First-principles data

## InGaZnO4 in the amorphous phase, O atom (neighbours Zn at 1.94 Å (which has 4 O), Zn at 2.08 Å (6 O), In at 2.10 Å (6 O), Zn at 2.13 Å (5 O)), no defects, quench #7, broadening = 1 eV, energy calibrated to expt. ZnO peak
r2SCAN with a full core hole results
remark: not checked against measurements; a learned potential made the glass
O K-edge XAS peak cross-section (1st of 4 peaks): 1.03 Mb
O K-edge XAS peak cross-section (peak 2 of 4): 0.84 Mb
O K-edge absorption cross section at the 3rd of 4 peaks: 0.76 Mb
oxygen K-edge X-ray absorption cross section at peak 4 of 4: 0.44 Mb